Simulation summary

When the reaction N-AlMeCl* + N2H4 → N-AlCl(NHNH2)* + CH4 (co-reactant's ligand exchange; following N-H* + AlMe2Cl → N-AlMeCl* + CH4; the grafted Al is bonded to one N and two NH2 of the surface) on β-Si₃N₄(0001) with NH₂ at 6.0 × 10¹⁴ cm⁻² and NH at 6.0 × 10¹⁴ cm⁻² (simulation box cross-sectional area: 1.50 nm2) is calculated with transition-state theory on HSE06-D3(BJ)//r2SCAN+rVV10 (remark: r2SCAN+rVV10 missed its lab check on barriers), the lg(r/s⁻¹) per vacant site for reaction from the gas phase at 100 °C and 1 Torr is -10.5, the lg(r/s⁻¹) per vacant site for reaction from the gas phase at 200 °C and 1 Torr is -8.0, the lg(r/s⁻¹) per vacant site for reaction from the gas phase at 300 °C and 1 Torr is -6.4, the lg(r/s⁻¹) per vacant site for reaction from the gas phase at 400 °C and 1 Torr is -5.2, the base-10 logarithm of the forward reaction rate constant (s⁻¹) from the adsorbed complex at 100 °C is -6.6 and the base-10 logarithm of the forward reaction rate constant (s⁻¹) from the adsorbed complex at 200 °C is -2.8.

We ran transition-state theory on r2SCAN+rVV10 on the reaction O-Sb(OEt)2* + H2S → O-Sb(OEt)(SH)* + EtOH (co-reactant's ligand exchange; following O-H* + Sb(OEt)3 → O-Sb(OEt)2* + EtOH; the grafted Sb is bonded to one O of the surface) on OH-terminated α-cristobalite SiO₂(101), 4.9 single SiOH/nm² (slab model with a 1.63 nm² lateral cell) (remark: this method missed its lab check on barriers) and found that its log rate (base 10, s⁻¹ per free site) with the gas at 1 Torr as the initial state, at 100 °C is 1.5, its log rate (base 10, s⁻¹ per free site) with the gas at 1 Torr as the initial state, at 200 °C is 1.5, its log rate (base 10, s⁻¹ per free site) with the gas at 1 Torr as the initial state, at 300 °C is 1.5, its log rate (base 10, s⁻¹ per free site) with the gas at 1 Torr as the initial state, at 400 °C is 1.5, its log10 of the surface reaction rate constant in s⁻¹, starting from the adsorbed state, at 100 °C is 6.4 and its log10 of the surface reaction rate constant in s⁻¹, starting from the adsorbed state, at 200 °C is 7.4.

When the ligand transfer F* + SiCl3(CH3) → Cl* + SiFCl2(CH3), which hands Cl to a top Li atom (originally bonded to 5 F) on LiF(100) (1.18 nm² cell) is calculated with transition-state theory on r2SCAN+rVV10 (remark: this method missed its lab check on barriers; a lower path may exist; the products lie above the transition state), the lg(r/s⁻¹) per free surface site at 150 °C, starting from the gas at a pressure of 1 Torr is -6.4, the lg(r/s⁻¹) per free surface site at 250 °C, starting from the gas at a pressure of 1 Torr is -4.9, the lg(r/s⁻¹) per free surface site at 350 °C, starting from the gas at a pressure of 1 Torr is -3.9, the log10 of the surface reaction rate constant in s⁻¹ at 150 °C, from the adsorbed state is 0.9, the log10 of the surface reaction rate constant in s⁻¹ at 250 °C, from the adsorbed state is 3.1 and the log10 of the surface reaction rate constant in s⁻¹ at 350 °C, from the adsorbed state is 4.5.

We ran transition-state theory on rev-vdW-DF2//r2SCAN+rVV10 on the reaction N2H4(g) + H* → N2H3* + H2(g) (exchange with a surface group; the molecule's H atom bonds to the surface group's H atom, and the rest of the molecule stays on the surface) at a surface Ga atom on otherwise pristine GaN(11-20) surface (simulation box cross-sectional area: 1.14 nm2) (remark: not checked against measurements) and found that its lg(r/s⁻¹) per vacant site for reaction from the gas phase at 700 °C and 1 Torr is 2.8, its lg(r/s⁻¹) per vacant site for reaction from the gas phase at 900 °C and 1 Torr is 2.6, its lg(r/s⁻¹) per vacant site for reaction from the gas phase at 1100 °C and 1 Torr is 2.5, its base-10 logarithm of the forward reaction rate constant (s⁻¹) from the adsorbed complex at 700 °C is 5.3, its base-10 logarithm of the forward reaction rate constant (s⁻¹) from the adsorbed complex at 900 °C is 6.6 and its base-10 logarithm of the forward reaction rate constant (s⁻¹) from the adsorbed complex at 1100 °C is 7.5.

When the etch step (*Si)(*SiH)2Si(OH) + HF(g) → (*SiH)2SiF(OH) + *SiH (HF breaking the Si-Si back bond) on H-terminated Si(110) (one H per surface Si atom) (simulation box with 1.25 nm² in-plane area) is calculated with transition-state theory on HSE06-D3(BJ)//r2SCAN+rVV10 (remark: r2SCAN+rVV10 missed its lab check on barriers), the log10 of the rate of passage through the TS in s⁻¹ per free site from the gas-phase reactant at 1 Torr and 25 °C is -24.5, the log10 of the rate of passage through the TS in s⁻¹ per free site from the gas-phase reactant at 1 Torr and 250 °C is -12.5, the log10 of the rate of passage through the TS in s⁻¹ per free site from the gas-phase reactant at 1 Torr and 600 °C is -6.1, the log10 k (k in s⁻¹, reaction from the adsorbed state, 25 °C) is -21.5, the log10 k (k in s⁻¹, reaction from the adsorbed state, 250 °C) is -6.9 and the log10 k (k in s⁻¹, reaction from the adsorbed state, 600 °C) is 0.9.

When the reaction O-Ta(NtBu)(NEt2)2* + H2O → O-Ta(NtBu)(NEt2)(OH)* + HNEt2 (co-reactant's ligand exchange; following O-H* + Ta(NtBu)(NEt2)3 → O-Ta(NtBu)(NEt2)2* + HNEt2; the grafted Ta is bonded to two O of the surface) on hydroxylated monoclinic-phase HfO₂ (-111), OH site density 2.3 per nm² terminal plus 2.3 per nm² bridging (slab model with a 1.31 nm² lateral cell) is calculated with transition-state theory on ωB97M-V//r2SCAN+rVV10 (remark: r2SCAN+rVV10 missed its lab check on barriers; a higher saddle may lie on the way; the barrier may be largely the molecule's release from another site), the log rate (base 10, s⁻¹ per free site) with the gas at 1 Torr as the initial state, at 300 °C is 1.8, the log rate (base 10, s⁻¹ per free site) with the gas at 1 Torr as the initial state, at 400 °C is 1.8, the log10 of the surface reaction rate constant in s⁻¹, starting from the adsorbed state, at 100 °C is -2.8, the log10 of the surface reaction rate constant in s⁻¹, starting from the adsorbed state, at 200 °C is 0.5, the log10 of the surface reaction rate constant in s⁻¹, starting from the adsorbed state, at 300 °C is 2.6 and the log10 of the surface reaction rate constant in s⁻¹, starting from the adsorbed state, at 400 °C is 4.1.

We ran transition-state theory on rev-vdW-DF2//r2SCAN+rVV10 on the reaction PCl3(g) → PCl2* + Cl* (dissociative adsorption) at the two atoms of one dimer (bare Ge and bare Ge) on otherwise H-covered Ge(001)-2×1 (2.56 nm² cell) (remark: r2SCAN+rVV10 missed its lab check on barriers; a higher saddle may lie on the way) and found that its log rate (base 10, s⁻¹ per free site) with the gas at 1 Torr as the initial state, at 300 °C is 1.8, its log rate (base 10, s⁻¹ per free site) with the gas at 1 Torr as the initial state, at 400 °C is 1.7, its log rate (base 10, s⁻¹ per free site) with the gas at 1 Torr as the initial state, at 500 °C is 1.7, its log10 of the surface reaction rate constant in s⁻¹, starting from the adsorbed state, at 300 °C is 8.1, its log10 of the surface reaction rate constant in s⁻¹, starting from the adsorbed state, at 400 °C is 8.8 and its log10 of the surface reaction rate constant in s⁻¹, starting from the adsorbed state, at 500 °C is 9.4.

We ran transition-state theory on HSE06-D3(BJ)//r2SCAN+rVV10 on the ligand transfer F* + SiBr4 → Br* + SiFBr3, which hands Br to a top Zn atom (originally bonded to 5 F) on ZnF2(110) (1.65 nm² cell) (remark: r2SCAN+rVV10 missed its lab check on barriers) and found that its lg(r/s⁻¹) per free surface site at 150 °C, starting from the gas at a pressure of 1 Torr is 2.2, its lg(r/s⁻¹) per free surface site at 250 °C, starting from the gas at a pressure of 1 Torr is 1.9, its lg(r/s⁻¹) per free surface site at 350 °C, starting from the gas at a pressure of 1 Torr is 1.7, its log10 of the surface reaction rate constant in s⁻¹ at 150 °C, from the adsorbed state is 4.2, its log10 of the surface reaction rate constant in s⁻¹ at 250 °C, from the adsorbed state is 5.7 and its log10 of the surface reaction rate constant in s⁻¹ at 350 °C, from the adsorbed state is 6.8.

We ran transition-state theory on RPBE//r2SCAN+rVV10 on the reaction O-H* + Si2H6 → O-SiH3* + SiH4 (first ligand exchange) on OH-functionalized amorphous InGaZnO₄ (6.9 groups/nm²) (simulation box cross-sectional area: 1.16 nm2) (remark: r2SCAN+rVV10 missed its lab check on barriers; one patch of a glass that a learned potential made) and found that its lg(r/s⁻¹) per vacant site for reaction from the gas phase at 100 °C and 1 Torr is -21.0, its lg(r/s⁻¹) per vacant site for reaction from the gas phase at 200 °C and 1 Torr is -16.4, its lg(r/s⁻¹) per vacant site for reaction from the gas phase at 300 °C and 1 Torr is -13.3 and its lg(r/s⁻¹) per vacant site for reaction from the gas phase at 400 °C and 1 Torr is -11.1.

We ran transition-state theory on HSE06-D3(BJ)//r2SCAN+rVV10 with a CCSD(T) cluster correction on the etch step (*C)2(*CF)CF + F(g) → (*C)(*CF)CF2 + *C• (F• breaking the C-C back bond) on diamond(100)-(2×1), with one F on each dimer atom (1.01 nm² cell) (remark: this method missed its lab check on barriers; semilocal DFT tends to lower or remove radicals' barriers) and found that its lg(r/s⁻¹) per free surface site at 25 °C, starting from the gas at a pressure of 1 Torr is -53.9, its lg(r/s⁻¹) per free surface site at 250 °C, starting from the gas at a pressure of 1 Torr is -29.3 and its lg(r/s⁻¹) per free surface site at 600 °C, starting from the gas at a pressure of 1 Torr is -16.1.

When the etch step CF4(g) → CF3 (on 2 Zr) + F (on 1 Zr) (CF4 breaking its C-F bond) on clean ZrN(100) slab (periodic surface cell, 1.36 nm² in area) is calculated with transition-state theory on r2SCAN+rVV10 (remark: not checked against measurements; its electronic state is in doubt), the lg(r/s⁻¹) per free surface site at 25 °C, starting from the gas at a pressure of 1 Torr is -2.4, the lg(r/s⁻¹) per free surface site at 250 °C, starting from the gas at a pressure of 1 Torr is 0.0, the lg(r/s⁻¹) per free surface site at 600 °C, starting from the gas at a pressure of 1 Torr is 1.6, the log10 of the surface reaction rate constant in s⁻¹ at 25 °C, from the adsorbed state is 2.7, the log10 of the surface reaction rate constant in s⁻¹ at 250 °C, from the adsorbed state is 7.2 and the log10 of the surface reaction rate constant in s⁻¹ at 600 °C, from the adsorbed state is 9.7.

We ran transition-state theory on RPBE//r2SCAN+rVV10 on the etch step XeF2(g) → F (on 1 Zn) + XeF (on 1 S) (XeF2 breaking its Xe-F bond) on bare zinc-blende ZnS(110) (periodic surface cell, 1.22 nm² in area) (remark: not checked against measurements) and found that its lg(r/s⁻¹) per free surface site at 25 °C, starting from the gas at a pressure of 1 Torr is -6.9, its lg(r/s⁻¹) per free surface site at 250 °C, starting from the gas at a pressure of 1 Torr is -3.0 and its lg(r/s⁻¹) per free surface site at 600 °C, starting from the gas at a pressure of 1 Torr is -0.8.